We ran r2SCAN on Br at a vacancy trap site in cubic platinum (Pt) [#225] (nearest neighbors of Br: 12 Pt) (remark: run without spin, though r2SCAN would give the crystal moments) and found that its shortest Br-Pt distance is 2.53 Å and its distance of Br from the nearest ideal Pt site (a vacated one) is 0.47 Å.